## RbLaSe2 (R-3m, #166)
G0W0@r2SCAN (with r2SCAN's spin-orbit coupling added) results
smallest direct bandgap in single-shot GW (G₀W₀) with spin–orbit effects: 3.91 eV
calculated Eg,dir − Eg (G0W0+SOC): 0.41 eV